DFT results

compound	space group	system	theory	remark	result
platinum dialuminide (PtAl2)	Fm-3m, #225	one excess Cl atom, having taken the site of one Pt, which it pushed off	r2SCAN + defect scattering theory	not checked against measurements; less reliable, as a host atom has left its site	Δρ_0/c in the dilute limit 17.6 μΩ cm per at.%
pentatitanium trisilicide (Ti5Si3)	P6_3/mcm, #193	nitrogen-vacancy pair (N(i)–V(Ti)), vacancy on the 4d Ti site	RPBE + defect scattering theory	not checked against measurements; only the initial slope, as a whole at.% may add far less; only metastable, as the same atoms are lower as a pair	average residual resistivity per at.% over crystal directions, dilute limit 110 μΩ cm per at.%
HfSi2	Cmcm	interstitial O next to a vacancy of Si, vacancy on the 4c Si site whose nearest neighbor is Si at 2.58 Å	RPBE + defect scattering theory	not checked against measurements	average residual resistivity per at.% over crystal directions, dilute limit 51.5 μΩ cm per at.%
Al4Ca	I4/mmm, #139	rearranged defect that started as C on the Ca site	PBEsol + defect scattering theory	not checked against measurements; a host atom left its site as it relaxed; may depend on the cell's size	average residual resistivity per at.% over crystal directions, dilute limit 69.0 μΩ cm per at.%
Al8Mo3	C2/m, #12	oxygen-vacancy pair (O(i)–V(Mo)), vacancy on the 4i Mo site, cell with β = 101°	LAK + defect scattering theory	not checked against measurements; only the initial slope, as a whole at.% may add far less; may not be converged with the cell's size	average residual resistivity per at.% over crystal directions, dilute limit 16000 μΩ cm per at.%
Al6Re	Cmcm, #63	oxygen-vacancy pair (O(i)–V(Al)), vacancy on the 8f Al site	LAK + defect scattering theory	not checked against measurements; only the initial slope, as a whole at.% may add far less; only metastable, as the same atoms are lower as a pair	average residual resistivity per at.% over crystal directions, dilute limit 67.1 μΩ cm per at.%
tungsten silicide (WSi2)	I4/mmm, #139	C substituting for W in an off-center position	RPBE + defect scattering theory	not checked against measurements; only the initial slope, as a whole at.% may add far less	average residual resistivity per at.% over crystal directions, dilute limit 148 μΩ cm per at.%
Al5Mo	R-3c	interstitial C next to a vacancy of Al, vacancy on the 18e Al site, in a hole beside the vacant site	RPBE + defect scattering theory	not checked against measurements	average residual resistivity per at.% over crystal directions, dilute limit 42.9 μΩ cm per at.%
Al3Y	P63/mmc	interstitial C next to a vacancy of Al	RPBE + defect scattering theory	not checked against measurements; probably only metastable against splitting into two defects; another form has nearly the same energy	average residual resistivity per at.% over crystal directions, dilute limit 34.8 μΩ cm per at.%
trinickel silicide (Ni3Si)	Pm-3m, #221	one excess Si atom, having taken the site of one Ni, which it pushed off	LAK + defect scattering theory	not checked against measurements; less reliable, as a host atom has left its site	Δρ_0/c in the dilute limit 99.5 μΩ cm per at.%